Relaxed structures from a DFT study of these cases:
- a (111) superlattice of perovskite CaTiO3 and CaZrO3; 1 and 1 cation planes in turn, stress-free
- perovskite CaZrO3; stress-free

They can include metastable forms, forms that only their symmetry keeps from distorting, and reference structures, such as a clean host or a free molecule. Many lattices were held, and may come from another functional. Learned potentials proposed many of the starting structures, and made any amorphous part.

A crystal, started in the perovskite structure (Ca2TiZrO6), relaxed in PBEsol with the lattice free:
{"group": "P2_1/c", "cell": {"a": 5.442, "b": 5.601, "c": 9.476, "beta": 124.78}, "sites": [["Ca", "4e", 0.237, 0.5503, 0.7499], ["O", "4e", 0.1428, 0.7114, 0.4484], ["O", "4e", 0.2392, 0.1972, 0.4501], ["O", "4e", 0.3375, 0.5314, 0.2418], ["Ti", "2c", 0, 0, 0.5], ["Zr", "2b", 0.5, 0, 0]]}

A crystal, started in the perovskite structure (Ca2TiZrO6), relaxed in r2SCAN+rVV10 with the lattice free:
{"group": "P2_1/c", "cell": {"a": 5.454, "b": 5.607, "c": 9.497, "beta": 124.81}, "sites": [["Ca", "4e", 0.2377, 0.5496, 0.7499], ["O", "4e", 0.1431, 0.7113, 0.4493], ["O", "4e", 0.2403, 0.1967, 0.4509], ["O", "4e", 0.3362, 0.5306, 0.2417], ["Ti", "2c", 0, 0, 0.5], ["Zr", "2b", 0.5, 0, 0]]}

A crystal, started in the perovskite structure (Ca2TiZrO6), relaxed in LDA with the lattice free:
{"group": "P2_1/c", "cell": {"a": 5.385, "b": 5.556, "c": 9.379, "beta": 124.75}, "sites": [["Ca", "4e", 0.2361, 0.5528, 0.7499], ["O", "4e", 0.1396, 0.7106, 0.4467], ["O", "4e", 0.2386, 0.196, 0.4486], ["O", "4e", 0.3402, 0.5329, 0.2415], ["Ti", "2c", 0, 0, 0.5], ["Zr", "2b", 0.5, 0, 0]]}
